Calculated properties

GeSi8C (R3m), Pb substituting for Si (site 1 of 8), 1 in 32
functional: DFT-LDA
density of states within about 0.4 eV of the Fermi level: 0.107 states/eV per atom